formula; symmetry; system; functional; remark; result
Cd3SSeTe; No. 156; biaxial ε_∥ = -1%, (11-20) plane; PBEsol; -; computed band gap 0.00 eV
CdZnNbVO7; No. 1; biaxial ε_∥ = -2%, (001) plane; PBE; -; "lattice constant a 5.256 Å; lattice constant b 5.321 Å; lattice constant c 6.007 Å; density 4.580 g/cm³; mean distance to the nearest neighbour 1.822 Å; shortest distance from Nb to its first shell of neighbours 1.849 Å"
β-germanium nitride; No. 176; biaxial ε_∥ = +1.2%, (0001) plane; SevenNet-0 (machine-learned potential); -; volume 13.0 Å³ per atom
Mg-La compound Mg7La; No. 123; +2% biaxial (001) strain at constant perpendicular cell length; LDA; doubtful: it includes the strain energy of another functional's geometry; energy relative to the unstrained cell 13.42 meV/atom
Cs5RbCl6 (cesium rubidium chloride); No. 164; -; PBE+D3(BJ); -; computed band gap 4.90 eV
D03 Fe3Ga; Fm-3m; -; SevenNet-0 (machine-learned potential); without LO-TO splitting; top optical phonon 227 cm⁻¹
YNbO4; Cmmm; -; PBEsol; -; hole mass (harmonic mean over directions) 2.325 m_e
W-Ni compound W3Ni2; No. 123; -; vdW-DF-cx; -; volume 13.7 Å³ per atom